Computed values

trigonal ZnGeCl [P-3m1, trigonal] by r2SCAN+rVV10 -> V/N 23.1 Å³/atom